Calculated properties

We ran MACE-MPA-0 (machine-learned potential) on ScHfCu4Ga2 [P4/mmm] and found that its volume is 15.3 Å³ per atom. When Nb3Mo2Ru [Cmmm] is calculated with r2SCAN, the volume is 16.4 Å³ per atom. We ran r2SCAN-L on Hf4NbN4 [I4/m] and found that its volume is 12.6 Å³ per atom. We ran PBEsol on Pt2Al3 [P-3m1] (-2% uniaxial strain parallel to [11-20]) and found that its volume is 15.7 Å³ per atom.